First-principles data

Crystal; Space group; System; Functional; Result
AlGaBeGeN₄; Pc; -; DFT-r2SCAN; high-frequency dielectric constant ε_∞ (r2SCAN) 4.83
YRuSi2; Cmcm; -; DFT-r2SCAN; K_0 134 GPa
GaCo₃Ta₃SiAs; C222₁; -; DFT-r2SCAN; "volumetric mass density 11.01 g cm⁻³; energy above the convex hull of competing phases 23 meV per atom; cohesion energy 5.89 eV atom⁻¹"
CaYAl; P63/mmc; (100) surface; DFT-r2SCAN; E_surf 0.93 J m⁻²
Cu₂YLuO₄; R3̄m; -; optB86b-vdW; formation enthalpy -2.50 eV atom⁻¹
LaPb₂Cl₂F₅; C2/m; -; r2SCAN+rVV10; computed electronic band gap 4.39 eV
BiGa₈As₇(110) slab; F4̄3m; -; band alignment (HSE06, as a correction to r2SCAN+rVV10); "HSE06 driving force for photocatalytic H₂ evolution at pH 7 -0.23 eV; depth of the valence band edge below the water oxidation level at pH 7 with the HSE06 hybrid functional -0.36 eV; lower of the HER and OER driving forces at pH 7 for the most stable facet (HSE06) -0.36 eV"
ZnN₆; C2; -; r2SCAN+rVV10; "rigidity modulus 8 GPa; elastic modulus (E) 21 GPa"